Calculated properties

gaseous BMe2(NH3), name: amminedimethylboron
functional: ωB97X-D3(BJ)
ZPVE: 3.158 eV

bare W(110), reaction [S]* + Hf(NO3)4 → NO3* + [S]Hf(NO3)3* at a full inhibitor layer of butanethiol (bound by BuSH → C4H9* + S* + ½ H2; 2.7 per nm²), less one molecule per cell,, 1.48 nm² cell, gas at 10 Pa
functional: transition-state theory on r²SCAN+rVV10
remark: not checked against measurements; an upper limit; other bonds change too; with estimated vibrations
log10 of the net turnover frequency in s⁻¹ at 150 °C, neglecting competing reactions: 4.1
log10 of the net turnover frequency in s⁻¹ at 250 °C, neglecting competing reactions: 4.0
log10 of the net turnover frequency in s⁻¹ at 350 °C, neglecting competing reactions: 4.0

interstitial H near the Si(001)/Si4O5N2 interface, 5.5 Å into Si, measured from interface 1, 2 Si bonds (q = +1), 1 Si bonds (q = -1)
functional: HISS
remark: one site in one model; a metastable level in HSE06; its depth differs with its charge; the same calculation in HSE06 missed its lab check
thermodynamic charge-state transition energy (0/-1) from the top of the silicon valence band: 1.08 eV

wurtzite GaN with Sc on 50% of the cation sites, with the dopants filling adjacent basal planes in turn, stress-free, Ga24Sc24N48 cell
functional: DFT-HSE06
remark: this method missed its lab check
calculated E_gap (counting any defect levels): 3.6 eV

step in which surface-bound cyclopentadienyl reacts with one O adatom to leave the CCHCHCHCH ring and OH bound to Ir(211)
functional: harmonic transition-state theory on RPBE//rev-vdW-DF2
200 °C forward rate constant per site at unit coverages, log10(k/s⁻¹): -8.3
300 °C forward rate constant per site at unit coverages, log10(k/s⁻¹): -4.6
400 °C forward rate constant per site at unit coverages, log10(k/s⁻¹): -1.9
log10 of the reverse reaction rate per site in s⁻¹ at unit coverages and 300 °C: 1.7

surface reaction acac(ads) + O(ads) → CH3C(O)CHC(CH2)O(ads) + OH(ads) on Pt(111), acac: acetylacetonate
functional: harmonic transition-state theory on r²SCAN+rVV10//rev-vdW-DF2
remark: the same calculation in rev-vdW-DF2 missed its lab check on barriers; the barrier may be too low, as DFT didn't follow the whole path
200 °C forward rate constant per site at unit coverages, log10(k/s⁻¹): 3.6
300 °C forward rate constant per site at unit coverages, log10(k/s⁻¹): 5.3
400 °C forward rate constant per site at unit coverages, log10(k/s⁻¹): 6.4
log10 of the reverse reaction rate per site in s⁻¹ at unit coverages and 300 °C: 2.4

gas-phase dissociation Hf(OMe)4(OH2) → Hf(OMe)3(OH2) + OCH3
functional: B2GP-PLYP-D3(BJ)//ωB97X-D3(BJ)
remark: not checked against measurements
D_0: 5.23 eV

reaction Ru(Me-amd)* → Ru* + Me-amd* on Ru(0001), Me-amd: N,N'-dimethylacetamidinate
functional: harmonic transition-state theory on r²SCAN+rVV10//rev-vdW-DF2
remark: the same calculation in rev-vdW-DF2 missed its lab check on barriers
log₁₀ of the forward rate constant kf (s⁻¹) at 200 °C: 9.9
log₁₀ of the forward rate constant kf (s⁻¹) at 300 °C: 10.4
log₁₀ of the forward rate constant kf (s⁻¹) at 400 °C: 10.7
log10 of the reverse reaction rate per site in s⁻¹ at unit coverages and 300 °C: 7.7